Computed values

compound  symmetry  method  CBM effective mass [m_e]
Li2PoO3  Cmme  r²SCAN+rVV10  1.10
K3Tl3GeBr8  R-3m  r²SCAN+rVV10  0.65
Ag2HgCl4  I-42m  r²SCAN+rVV10  0.37
C17H18N2OS  P-1  r²SCAN+rVV10  6.00
BaSrAg2Te2F2  P4mm  DFT (r2SCAN)  0.29
Ge3TeSe2  Cmc21  r²SCAN+rVV10  0.47
Ca2InTaO6  P21/c  DFT (r2SCAN)  0.84
AgSeO4  P-1  DFT (r2SCAN)  4.20
LaY3Cr4O12  Pm  r²SCAN+U  1.30
RbZnP  P-6m2  r²SCAN+rVV10  0.21
Na2S  Pnma  DFT (r2SCAN)  0.29
KGdBeSe3  Cmcm  r²SCAN+rVV10  0.84
CaScSi3O8(OH)  P-1  DFT (r2SCAN)  9.10
Na5AsS4Cl2  Amm2  r²SCAN+rVV10  1.50
Ag2PbHgCl6  R3  r²SCAN+rVV10  1.60
BiMgS2Cl  C2/m  DFT (r2SCAN)  0.48
cubic CsSnBr3  Pm-3m  r²SCAN+rVV10  0.27
KLuGeS4  P21  r²SCAN+rVV10  1.20
In2ZrBr2Cl4  C2/m  r²SCAN+rVV10  2.20
C8H14O12Sr2  P21/c  r²SCAN+rVV10  5.00
TlBa2BiS5  Cmc21  r²SCAN+rVV10  0.24
Zn4MnOS4  Cm  DFT (r2SCAN)  0.28
Tl3Sc2PuSe6  C2/m  r²SCAN+rVV10  13.00
K5AuF8  I-4  DFT (r2SCAN)  8.90